{"compound": "cubic MgO2", "space_group": "No. 205", "method": "r2SCAN+D3(BJ)", "static dielectric constant": 6.2}
{"compound": "trigonal BaBiSbO6", "space_group": "No. 149", "method": "r2SCAN+D3(BJ)-ATM", "static dielectric constant": 10.3}
{"compound": "trigonal SrCa2As2", "space_group": "No. 164", "system": "(0001) biaxial strain, ε = -1.2%", "method": "r²SCAN", "static dielectric constant": 12.8}
{"compound": "rhombohedral CdScAsS", "space_group": "No. 160", "method": "PBEsol", "static dielectric constant": 12.3}
{"compound": "rhombohedral Ba2NF", "space_group": "No. 166", "method": "r2SCAN+D4", "remark": "doubtful", "static dielectric constant": 131.8}
{"compound": "tetragonal Be2CuGaS4", "space_group": "No. 121", "method": "r²SCAN", "static dielectric constant": 8.4}
{"compound": "RbNaZnO2", "space_group": "C2/m", "method": "PBEsol", "static dielectric constant": 9.9}
{"compound": "tetragonal Li2BeSiTe4", "space_group": "No. 82", "system": "pressurized to 6 GPa", "method": "PBEsol", "remark": "doubtful", "static dielectric constant": 9.0}
{"compound": "Y2S3", "space_group": "C2/c", "method": "r²SCAN", "static dielectric constant": 15.6}
{"compound": "trigonal HgBe5S3Se3", "space_group": "No. 156", "method": "r²SCAN", "static dielectric constant": 9.7}
{"compound": "cubic Au3VSe4", "space_group": "No. 215", "method": "PBEsol", "remark": "doubtful", "static dielectric constant": 11.5}
{"compound": "orthorhombic Mg2Cd2ZnTe5", "space_group": "No. 44", "method": "PBEsol", "remark": "doubtful", "static dielectric constant": 10.0}
{"compound": "rhombohedral Ba3La3YO9", "space_group": "No. 146", "method": "PBEsol", "static dielectric constant": 31.5}
{"compound": "rhombohedral CaGeIn4O8", "space_group": "No. 160", "method": "r²SCAN", "static dielectric constant": 12.9}
{"compound": "trigonal Ca2SF2", "space_group": "No. 164", "system": "applied [0001]–[1-100] shear of +3%", "method": "r²SCAN", "static dielectric constant": 8.7}
{"compound": "Zn3Se2Te", "space_group": "Imm2", "system": "-3% biaxial strain in the (001) plane", "method": "r²SCAN", "static dielectric constant": 9.7}